| Crystal | System | Functional | Remark | Length of the Si–O bond [Å] | Shortest Si–C bond [Å] | Length of the longest silicon–carbon bond [Å] | Si–O bond length to the surface [Å] | Height z (z = 0 at the top heavy atom of the adsorbate-free surface) [Å] |
|---|---|---|---|---|---|---|---|---|
| non-crystalline SiO₂ carrying 4.1 OH per nm² of surface | Si atom (in C3H9OSi; bonded to O and 2 C, and to O of the surface) of the adsorbed product of the step O-H* + SiMe3(OMe) → O-SiMe2(OMe)* + CH4, surface coverage 0.69 nm⁻² | r²SCAN+rVV10 | one small patch, and a learned potential made the glass; the surface is metastable, as it has a lower form; the product may have lower forms | 1.67 | 1.84 | 1.85 | 1.64 | 0.8 |